Formula  Case  Functional  Remark  Result
bare Ru(0001)  reaction F* + BF2* → BF3 (ligand's removal by a reducing agent's fragment; following BF3 → BF2* + F*; the grafted B is bonded to one Ru of the surface), 1.01 nm² cell  r2SCAN+rVV10  -  transition-state interatomic distance of the B–F bond made in the reaction 2.21 Å; TS bond length of the B–Ru bond that is cleaved 3.32 Å; TS bond length r(F–Ru), shortest of 4 bonds broken in the reaction 1.98 Å; TS bond length r(F–Ru), longest of 4 bonds broken in the reaction 3.36 Å; lower bound on the imaginary frequency of the transition state 158 cm^-1
monoclinic hafnia  point defect C_O, charge +1, spin 1/2, on the O site with 3 Hf at a mean 2.08 Å, about C1 symmetry, nucleus: O with 3 Hf at 2.05 to 2.13 Å, 2.72 Å from the atom with the most spin  HSE06 hybrid DFT  the sign means little, as η is near 1  e²qQ/h for ¹⁷O -0.76 MHz; η_EFG 0.95